crystal, symmetry, functional, remark, formation energy referenced to the I4/mmm phases of TaCuAl2 and TaPtAl2 [meV atom⁻¹]
Ta2CuPtAl4, Cmmm, PET-OMat-S (machine-learned potential), -, 7.373
Ta4Cu3PtAl8, Immm, PBE, doubtful: the cell and its end members may not have kept one structure, 8.864